[r2SCAN meta-GGA] amorphous InGaZnO4, O atom (bonded to 2 Ga and 1 Zn; 2.94 Å from the defect) at interstitial H (charge +1; as a hydroxyl; nearest metals In at 2.4 Å, In at 2.6 Å, Ga at 2.9 Å, In at 3.0 Å and Ga at 3.1 Å) (remark: such values missed their lab check; a learned potential made the glass): oxygen-17 quadrupolar coupling C_Q = 5.91 MHz, quadrupolar asymmetry = 0.06
[r2SCAN meta-GGA] amorphous In-Ga-Zn-O (In:Ga:Zn = 10:1:1), O atom (bonded to 2 In and 2 Zn at 1.98 to 2.14 Å), melt-quench model no. 4, without defects (remark: such values missed their lab check; a learned potential made the glass): oxygen-17 quadrupolar coupling C_Q = -1.79 MHz, quadrupolar asymmetry = 0.70
[HSE06 on r2SCAN geometries] amorphous In-Ga-Zn-O (In:Ga:Zn = 2:2:1), O atom (bonded to 1 In and 2 Ga; 2.40 Å from the defect) at interstitial H (charge +1; as a hydroxyl; nearest metals Ga at 2.4 Å, In at 2.5 Å, Ga at 2.5 Å, Zn at 2.6 Å and Ga at 2.9 Å) (remark: such values missed their lab check; a learned potential made the glass): oxygen-17 quadrupolar coupling C_Q = 4.81 MHz